Simulation summary

crystal, system, theory, remark, Zr 3d5/2 CLS relative to the substrate component [eV], initial-state term of ΔE_B(Zr 3d5/2) relative to the substrate line [eV], final-state (screening) contribution to the Zr 3d5/2 binding energy shift from the substrate line [eV]
"bare, unpassivated (-111) surface of the monoclinic polymorph of ZrO2", "surface Zr atom (bonded to 6 O, and to F of the adsorbate; 0.8 Å below the adsorbate-free surface's top heavy atom) beside intact adsorbed HF, at a coverage of 0.75/nm²", r²SCAN ΔSCF on r²SCAN+rVV10 geometries, "its lab check passed, but had no case like this; at best metastable, as a reacted form is lower; less sure for a transition metal in a compound", 0.08, -0.04, 0.12